DFT results

In3Ag2Co2Sb3 in P3m1; LDA (VWN); N(E) within ~0.2 eV of E<sub>F</sub>: 0.563 states/eV per atom
Nb<sub>2</sub>TiSi<sub>2</sub>C<sub>5</sub> in P3m1, lattice fixed to that of ZrNb<sub>2</sub>Si<sub>2</sub>C<sub>5</sub>; DFT (PBEsol); N(E) within ~0.2 eV of E<sub>F</sub>: 0.410 states/eV per atom
CdPd<sub>2</sub>Sc in Fm-3m; DFT (LDA); N(E) within ~0.2 eV of E<sub>F</sub>: 0.568 states/eV per atom; average Fermi velocity: 6.292 10⁵ m/s; VRH shear modulus G: 24.17 GPa; Hill Young's modulus E<sub>H</sub>: 68.81 GPa; c<sub>11</sub>: 152.8 GPa; c<sub>12</sub>: 148.7 GPa
AlInPSb in Pmmm; mBEEF; N(E) within ~0.2 eV of E<sub>F</sub>: 0.477 states/eV per atom
AlAuAg<sub>2</sub> in P4/mmm; DFT (PBEsol); N(E) within ~0.2 eV of E<sub>F</sub>: 0.288 states/eV per atom; average Fermi velocity: 9.383 10⁵ m/s; VRH shear modulus G: 31.52 GPa; Hill Young's modulus E<sub>H</sub>: 87.37 GPa; c<sub>11</sub>: 180.1 GPa; c<sub>12</sub>: 90.26 GPa
AlRuLa<sub>2</sub>O<sub>6</sub> in R-3; WC; N(E) within ~0.2 eV of E<sub>F</sub>: 0.462 states/eV per atom; spin polarisation of the electronic states near the Fermi level: -84.64 %; maximum site-projected spin moment: 0.668 μB
TiBrI2 in Ama2, +1% uniaxial strain along [010]; r²SCAN+D3(BJ); N(E) within ~0.2 eV of E<sub>F</sub>: 0.592 states/eV per atom; spin polarisation of the electronic states near the Fermi level: 99.80 %; maximum site-projected spin moment: 0.927 μB; E<sub>strained</sub> − E<sub>unstrained</sub>: 0.226 meV per atom; σ (uniaxial, tension positive): 0.187 GPa
Cd<sub>3</sub>Pt<sub>3</sub>La<sub>2</sub> in Amm2; DFT (PBEsol); N(E) within ~0.2 eV of E<sub>F</sub>: 0.599 states/eV per atom